Simulation summary

Sb2S3, neutral Sb-on-S antisite (2-fold site) in a sheet, 30-atom cell; DFT-PBEsol; total magnetic moment per cell: 1 μB; maximum local spin moment: 0.194 μB
In5Al3As8 (R3m), Sn incorporated on the Al sublattice (site 1 of 3), 1 in 9; DFT-HSE06 (remark: doubtful); total magnetic moment per cell: 0.500 μB; maximum local spin moment: 0.085 μB
Ca2MgS3 (P-3m1), Li incorporated on the Mg sublattice, 1 in 4; DFT-HSE06 (remark: doubtful); total magnetic moment per cell: 0.250 μB; maximum local spin moment: 0.026 μB
KFeAgF6 (C2), neutral F vacancy (site 2 of 3), 27-atom cell; DFT-PBEsol; total magnetic moment per cell: 13 μB; maximum local spin moment: 3.820 μB
zincblende gallium nitride, Ni incorporated on the Ga sublattice, 1 in 16; r²SCAN+rVV10; total magnetic moment per cell: 3 μB; maximum local spin moment: 1.749 μB
CoAl11 (P-3m1), neutral B at an interstitial site, 48-atom cell; DFT-HSE06 (remark: doubtful); total magnetic moment per cell: 5.157 μB
Ti5Pt4NiGe5 (Cm), neutral Ge vacancy (site 2 of 5), 45-atom cell; DFT-r2SCAN; total magnetic moment per cell: 2 μB; maximum local spin moment: 0.275 μB
VMo2S4 (P-1), Cr incorporated on the vanadium sublattice, 1 in 4; DFT-HSE06; total magnetic moment per cell: 1 μB; maximum local spin moment: 3.501 μB
thortveitite (scandium disilicate), Pd incorporated on the Sc sublattice, 25% Pd; vdW-DF-cx; total magnetic moment per cell: 1 μB; maximum local spin moment: 0.599 μB
InAl2P3 (R3), neutral P vacancy (site 1 of 4), 48-atom cell; DFT-r2SCAN; total magnetic moment per cell: 1 μB; maximum local spin moment: 0.094 μB
BaLaAuTe3 (Cmcm), Co substituting for Au, 1 in 6; r²SCAN+rVV10; total magnetic moment per cell: 2 μB; maximum local spin moment: 1.924 μB
MgCd2S3 (P3m1), Bi incorporated on the S sublattice (site 1 of 6), 1 in 18; revTPSS; total magnetic moment per cell: 1 μB; maximum local spin moment: 0.479 μB
Cr5Ir (P4/mmm), neutral Cr vacancy (13-fold site), 24-atom cell; DFT-PBEsol (remark: doubtful); total magnetic moment per cell: 1.699 μB
N5S5Cl (C2/c), Se incorporated on the Cl sublattice, 1 in 4; r²SCAN+D4; total magnetic moment per cell: 1 μB; maximum local spin moment: 0.595 μB
CsScHgF6 (P312), O substituting for F, 16.7% O; DFT-r2SCAN; total magnetic moment per cell: 1 μB; maximum local spin moment: 0.874 μB
tetragonal strontium titanate (I4/mcm), Gd incorporated on the Sr sublattice, 1 in 8; DFT-PBEsol (remark: doubtful); total magnetic moment per cell: 6.659 μB; maximum local spin moment: 6.753 μB
tin disulfide (R-3m), Rh incorporated on the Sn sublattice (site 2 of 2), 1 in 12; rVV10 (remark: doubtful: the moment doesn't fit the electron count, so bands are partly filled on this k-mesh); total magnetic moment per cell: 0.852 μB; maximum local spin moment: 0.094 μB
vanadium pentoxide (C2/m), Cl incorporated on the O sublattice (3-fold site), 1 in 20; DFT (LDA); total magnetic moment per cell: 1 μB; maximum local spin moment: 0.408 μB
molybdenum triiodide (Pmmn), Te incorporated on the I sublattice (site 2 of 4), 1 in 24; rVV10; total magnetic moment per cell: 1 μB
Sc3InAl4N8 (Pm), neutral Al vacancy (site 3 of 4), 48-atom cell; DFT (LDA); total magnetic moment per cell: 3 μB; maximum local spin moment: 0.689 μB
Mg2Cd3ZnS6 (P3m1), In incorporated on the Cd sublattice (site 1 of 3), 1 in 12; DFT-PBEsol (remark: doubtful: the moment doesn't fit the electron count, so bands are partly filled on this k-mesh); total magnetic moment per cell: 0.556 μB; maximum local spin moment: 0.103 μB
CsRbAgSb (P21/m), Ra substituting for Rb, 1 in 8; DFT-HSE06 (remark: doubtful); total magnetic moment per cell: 0.250 μB; maximum local spin moment: 0.021 μB
pseudobrookite magnesium dititanate, vanadium incorporated on the Mg sublattice, 1 in 6; DFT-PBEsol (remark: doubtful: the moment doesn't fit the electron count, so bands are partly filled on this k-mesh); total magnetic moment per cell: 2.324 μB; maximum local spin moment: 1.432 μB
AsNbO4 (P-1), Ni substituting for As, 1 in 6; DFT-r2SCAN; total magnetic moment per cell: 3 μB; maximum local spin moment: 1.659 μB
delafossite copper gallium oxide (R-3m), Mo incorporated on the Cu sublattice, 14.3% Mo; DFT-r2SCAN; total magnetic moment per cell: 5 μB
Ca2Ni2OF11 (P1), far pair; DFT-PBEsol; total magnetic moment per cell: 2 μB; maximum local spin moment: 0.756 μB; energy change ΔE on forming the pair from isolated defects: -0.011 eV
beta-Ga2O3 (C2/m), Ni substituting for Ga (4-fold site), 1 in 12; DFT-PBEsol; total magnetic moment per cell: 3 μB; maximum local spin moment: 1.784 μB
CsClF6 (R-3), neutral F self-interstitial, 24-atom cell; DFT-r2SCAN; total magnetic moment per cell: 1 μB; maximum local spin moment: 0.534 μB
A-type lanthanum oxide, Si incorporated on the O sublattice (6-fold site), 11.1% Si; PBEsol+SOC; total magnetic moment per cell: 1.995 μB; maximum local spin moment: 0.445 μB; magnitude of the largest atomic orbital magnetic moment: 0.010 μB
Fe2CoCuN (P4/mmm), P substituting for N, 1 in 8; HISS; total magnetic moment per cell: 57.48 μB; maximum local spin moment: 2.990 μB
Sc2Zn3O6 (R3m), neutral Zn vacancy (site 2 of 3), 44-atom cell; DFT-r2SCAN; total magnetic moment per cell: 2 μB; maximum local spin moment: 0.526 μB
In3GaP3As (Amm2), neutral P vacancy (next to 4 In), 32-atom cell; r²SCAN+D3(BJ) (remark: doubtful); total magnetic moment per cell: 0.444 μB; maximum local spin moment: 0.048 μB